Formula & Space group & System & Functional & Result \\
\hline
Si$_4$Ti$_3$Zr & Pm & at 4 GPa & PET-OMat-S (machine-learned potential) & volume 15.3 Å3/atom \\
Ge$_2$SiSn & Cm & -1% uniaxial strain along [100] & r2SCAN & calculated band-gap energy 0.41 eV \\